a-InGaZnO₄ model prepared by cooling at 270 K/ps, O atom (bonded to 1 In and 2 Ga; 3.45 Å from the defect) at interstitial H (charge +1; as a hydroxyl; nearest metals Zn at 2.6 Å, In at 2.6 Å, In at 2.7 Å, Ga at 3.4 Å and Ga at 3.4 Å); LAK on r2SCAN geometries (remark: such values missed their lab check; a learned potential made the glass); ¹⁷O quadrupole coupling C_Q (eQV_zz/h) 4.58 MHz